First-principles data

Q: What does r²SCAN give for orthorhombic Co2 Ge1 S4 [Pmn2₁, orthorhombic]?
A: The shear modulus is 26 GPa and the elastic modulus is 65 GPa.

Q: What does r2SCAN+U give for trigonal Cu3 Fe1 Ga1 O9 Rh3 [P3m1, trigonal] (remark: the magnetic order is undecided)?
A: The largest local moment is 3.63 μ_B and the magnetization is 0.00 T.

Q: What does r²SCAN give for tetragonal Al1 Cr1 Fe1 [P4/nmm, tetragonal]?
A: The shear modulus is 89 GPa and the elastic modulus is 216 GPa.

Q: What does r²SCAN give for monoclinic Ca4 Cu2 Sn5 Zn1 [Pm, monoclinic]?
A: The density is 5.45 g/cm3, the energy relative to the most stable decomposition products is 57 meV per atom, the atomisation energy per atom is 3.31 eV/atom and the Fermi-level density of states is 0.35 per eV per atom.

Task: estimate the r²SCAN result for orthorhombic lithium pertechnetate [Cmcm, orthorhombic].
Answer: computed bandgap 3.45 eV

Q: What does r2SCAN+rVV10 give for hexagonal As2 Se5 Si1 [P6₃/mmc, hexagonal]?
A: The computed bandgap is 0.00 eV.

Task: estimate the r2SCAN+rVV10 result for monoclinic Mn1 Sc2 Se4 [C2/m, monoclinic].
Answer: formation energy from the elements -1.67 eV/atom

Q: What does r2SCAN+DMFT at 600 K with a fixed double counting, paramagnetic give for KBaFeRu3As4 [Pmm2] (double counting: fixed, bands: r2scan, kelvin: 600)?
A: The computed paramagnetic-phase band gap from dynamical mean-field theory is 0.0 eV, the largest long-time local moment (z component, paramagnetic DMFT) is 1.00 μ_B and the maximum root-mean-square z component of the instantaneous local moment in DMFT is 2.03 μ_B.

Task: estimate the r²SCAN result for orthorhombic hafnium dioxide [Pbcn, orthorhombic].
Answer: computed bandgap 5.29 eV
In experiments on HfO2 (phase not stated), the band gap is 5.8 eV.

Task: estimate the r2SCAN+rVV10 result for trigonal La2 P4 Zn3 [P3̄m1, trigonal].
Answer: magnetic moment 0.00 μ_B/atom

Q: What does r²SCAN give for tetragonal Ba2 Bi1 Co1 O6 [I4/mmm, tetragonal] (remark: the magnetic order is undecided)?
A: The largest local moment is 2.72 μ_B and the magnetization is 0.00 T.

Q: What does PBEsol give for L12 scandium trialuminide [Pm3̄m, cubic]?
A: The density is 3.10 g/cm3, the energy relative to the most stable decomposition products is -100 meV per atom and the Fermi-level density of states is 0.32 per eV per atom.
Experimentally, it has a density of 3.032 g/cm³ (X-ray density).

Q: What does r2SCAN+rVV10 give for the tetragonal lead chromate (110) surface [I4₁/amd, tetragonal] (spin polarisation off)?
A: The surface energy is 0.43 J/m2.

Task: estimate the r2SCAN+rVV10 result for orthorhombic In1 Te3 V1 [Pnma, orthorhombic].
Answer: atomic volume 29.5 A^3/atom

Task: estimate the PBEsol result for tetragonal Ti₄CrFeC₄H₂ [P4mm, tetragonal].
Answer: formation energy from the elements -0.61 eV/atom

Q: What does r²SCAN give for Zn3InAlN4 [Pnma]?
A: The density is 5.97 g/cm3 and the atomisation energy per atom is 3.63 eV/atom.

Task: estimate the r2SCAN+rVV10 result for cubic Bi1 K3 Te3 [P2₁3, cubic].
Answer: formation energy from the elements -0.95 eV/atom

Task: estimate the r²SCAN result for monoclinic O5 Rh1 Sc2 [C2/m, monoclinic] (remark: the magnetic order is undecided).
Answer: largest local moment 0.55 μ_B, magnetization 0.13 T and magnitude of the spin polarization at the Fermi level 100 %

Q: What does r²SCAN give for orthorhombic Au4 Cu2 La1 [Pnma, orthorhombic]?
A: The density is 13.55 g/cm3, the energy relative to the most stable decomposition products is 51 meV per atom, the atomisation energy per atom is 4.06 eV/atom and the Fermi-level density of states is 0.40 per eV per atom.

Q: What does r2SCAN+rVV10 give for trigonal Bi1 Nb1 Se4 [P3, trigonal]?
A: The formation energy from the elements is -0.67 eV/atom.

Q: What does r²SCAN give for monoclinic ordered Zr₀.₅Ti₀.₅CrGe [P2₁/m, monoclinic]?
A: The formation energy from the elements is -0.50 eV/atom.

Task: estimate the r²SCAN result for cubic Ge1 Mn1 O6 Sr2 [Fm3̄m, cubic].
Answer: density 6.01 g/cm3, energy relative to the most stable decomposition products 58 meV per atom and atomisation energy per atom 5.27 eV/atom

Task: estimate the r²SCAN result for orthorhombic bismuth trioxide [Cmc2₁, orthorhombic].
Answer: magnetic moment 0.00 μ_B/atom

Q: What does r²SCAN give for tetragonal Cu1 F3 Tl1 [I4/mcm, tetragonal]?
A: The atomic volume is 14.4 A^3/atom.

Q: What does r²SCAN give for hexagonal Li2 Mo3 N6 V1 [P6₃22, hexagonal]?
A: The bulk modulus B_0 is 254 GPa.

Task: estimate the r²SCAN result for orthorhombic manganese disilicide [Cmce, orthorhombic].
Answer: density 4.73 g/cm3, energy relative to the most stable decomposition products 22 meV per atom, atomisation energy per atom 4.40 eV/atom and Fermi-level density of states 0.09 per eV per atom
Experiment gives MnSi2 (phase not stated) a density of 5.24 g/cm³ (286 K).

Q: What does r²SCAN give for the (0001) surface of NaMnP [R-3m]?
A: The valence band maximum below the vacuum level is 1.28 eV.

Q: What does r2SCAN+rVV10 give for the monoclinic Au1 Cs1 K1 Pb3 Rb1 Sn1 (110) surface [P2₁/m, monoclinic]?
A: The surface energy is 0.27 J/m2.

Q: What does r2SCAN+rVV10 give for monoclinic Ga2 Ge1 Sb1 [Cm, monoclinic]?
A: The atomic volume is 25.2 A^3/atom.

Q: What does r2SCAN+U give for monoclinic Cr1 Nb1 O6 Y1 [Pc, monoclinic] (remark: the magnetic order is undecided)?
A: The largest local moment is 2.08 μ_B, the magnetization is 0.23 T, the magnitude of the spin polarization at the Fermi level is 100 % and the FM stabilisation energy against the most favourable competing order is 0.0 meV per magnetic atom.

Q: What does r²SCAN give for CaAlGe3 [P-3m1]?
A: The magnetic moment is 0.00 μ_B/atom.

Q: What does r²SCAN give for tetragonal Ba1 Fe1 H1 Hf1 N2 P1 Sr1 [P4/nmm, tetragonal]?
A: The formation energy from the elements is -1.01 eV/atom.